compound & symmetry & system & method & result & experiment \\
\hline
MgAl$_2$Zr$_7$N$_{11}$ & Cm, #8 & - & PBEsol & heat of formation -1.64 eV atom⁻¹ & - \\
Sc$_2$O$_3$ & C2/m, #12 & - & r2SCAN0 & computed E$_{gap}$ 6.73 eV & Sc2O3 (Ia-3): band gap = 6.0 eV (approximate) \\
Al4CO4 & Cmc21 & - & r2SCAN & bulk modulus 138 GPa & - \\
LiTiIrSi & F$\bar{4}$3m, #216 & temperature: 900, bands: hse06, carriers: holes, doping: 19 & phonons at Γ and the response to a field (r2SCAN) & static dielectric constant used in AMSET 28.5; effective polar-optical-phonon (POP) energy 38 meV & - \\
Cd2Si3Se6S2 & P2 & - & HISS & computed bandgap energy E$_g$ from HISS 3.47 eV; computed difference between the lowest direct and fundamental band gaps (E$_{dir}$ − E$_g$) in HISS 0.11 eV & - \\
Zr5Zn2 & I4/mmm & - & r2SCAN & average volume per atom 20.8 Å³/atom & - \\
BeGa$_2$O$_4$ & I$\bar{4}$2d, #122 & - & PBEsol & computed direct gap E$_g$^dir 2.81 eV & - \\
Ba$_3$LaZr$_2$Ti$_2$N$_8$ & C2/m, #12 & - & r2SCAN+rVV10 & modulus of elasticity in shear 43 GPa; Young's modulus E 115 GPa & - \\
MgPtO$_3$ & R$\bar{3}$, #148 & - & r2SCAN & crystallographic density D$_x$ 8.25 g cm⁻³; energy relative to competing phases 18 meV per atom; atomization energy per atom 4.76 eV atom⁻¹ & - \\
Mg$_4$Ti$_3$O$_{10}$ & P$\bar{1}$, #2 & - & r2SCAN & average volume per atom 10.2 Å³/atom & - \\
Li5Lu3HfPt12Be49Zn2 & Pmm2 & - & r2SCAN & total magnetic moment per atom 0.00 μ_B/atom & - \\
DyTiO$_2$N & Pna2$_1$, #33 & - & MS2 & crystallographic density D$_x$ 7.52 g cm⁻³ & - \\